* cubic strontium molybdenum oxide (Sr3Mo4O12) (Im-3m): r2SCAN misfit strain for the best simple symmetry-preserving match to SrTiO3(111) 0.6 %
* bilayer VNi2Te3: r2SCAN+rVV10 out-of-plane interlayer stiffness 54.2 GPa/nm, shear stiffness 15.9 GPa/nm, interlayer gap d_gap (nucleus to nucleus) 3.16 Å
* CaO2H2 (0001) (P-3m1) on top of HfO2 (101) (P4_2/nmc): r2SCAN+rVV10 work of separation (WoS) 0.870 J m⁻², shortest distance across the interface 1.51 Å, dipole-induced potential shift at the interface -2.96 eV
* F-43m CdSe(110) on I-42d AgGaSe2(101): r2SCAN+rVV10 work of separation (WoS) 0.377 J m⁻², shortest distance across the interface 2.53 Å, dipole-induced potential shift at the interface 0.217 eV
* hexagonal rhenium silicide (Re2Si) (P-62m): r2SCAN crystal density 15.71 g/cm³, energy above the convex hull of competing phases 341 meV/atom, cohesive energy 6.50 eV atom⁻¹, density of states at the Fermi energy 0.50 per eV per atom
* Co2FeAl (111) (Fm-3m) on top of MgI2 (0001) (P-3m1): r2SCAN+rVV10 shortest distance across the interface 2.75 Å, dipole-induced potential shift at the interface 0.854 eV
* orthorhombic vanadium aluminum carbide (V5AlC2) (Immm): r2SCAN magnetic moment 0.00 μB per atom
* Mg5Al2Te8 (I-4m2): derived from HSE06 and from an estimate of the branch point (r2SCAN+rVV10) E_BP − E_CBM (shifted) -0.97 eV
* CuAl2SiBS7 (P31): r2SCAN enthalpy of formation -0.75 eV atom⁻¹
* RbI (110) (Fm-3m) on top of Zn3Mo2O9 (001) (P2_1/m): r2SCAN+rVV10 work of separation (WoS) 0.369 J m⁻², shortest distance across the interface 2.68 Å, dipole-induced potential shift at the interface -0.752 eV
* MgCl2 (0001) (P-3m1) on top of RbPrSe2 (10-14) (R-3m): r2SCAN+rVV10 work of separation (WoS) 0.198 J m⁻², shortest distance across the interface 3.55 Å, dipole-induced potential shift at the interface -0.215 eV
* TiSi (001) (Pnma) on top of BN (110) (F-43m): r2SCAN+rVV10 shortest distance across the interface 2.04 Å, dipole-induced potential shift at the interface -1.19 eV